Calculated properties

Compound & System & Method & Remark & Filled Kohn-Sham defect level relative to the conduction band minimum (charge 0) [eV] \\
\hline
oxygen vacancy in amorphous InGaZnO₄ (cooling rate 3 K/ps) & average over sites & HISS & a learned potential made the glass; leaves out levels buried in the valence band, so may be too shallow; some of its traps are shallow in r2SCAN, and may ionise in a larger cell & -2.02 \\